rev-vdW-DF2 run on reaction Ru(EtCp)2* → Ru(cyclo[C(CHCH3)CHCHCHCH])(EtCp)* + H* on Al-terminated RuAl(100) precovered with 6.2 CH3 per nm², simulation cell of 1.61 nm² in the surface plane finished: C-H distance in the transition state (breaking bond) = 2.48 Å, magnitude of the transition state's imaginary frequency (rigid slab) = 38 cm-1, net Bader charge on the adsorbate in the transition state = -0.34 e, zero-point correction to the forward barrier = -0.17 eV
rev-vdW-DF2 run on *CH3C(CH2)NH2 → *CH2C(CH2)NH2 + *H on NiAl(100) (Al-terminated) (remark: a much lower path may exist) finished: C-H distance in the transition state (breaking bond) = 1.40 Å, magnitude of the transition state's imaginary frequency (rigid slab) = 892 cm-1, net Bader charge on the adsorbate in the transition state = -1.08 e, zero-point correction to the forward barrier = -0.16 eV
rev-vdW-DF2 run on H elimination from the amidinate complex Rh(Me-amd)(CO)2* to Rh(CH3NC(CH3)NCH2)(CO)2* + H* on the C2H5-covered (5.1 per nm²) (111) face of rhodium, 1.57 nm² cell, Me-amd: N,N'-dimethylacetamidinate finished: C-H distance in the transition state (breaking bond) = 1.54 Å, magnitude of the transition state's imaginary frequency (rigid slab) = 926 cm-1, net Bader charge on the adsorbate in the transition state = -0.51 e, zero-point correction to the forward barrier = -0.18 eV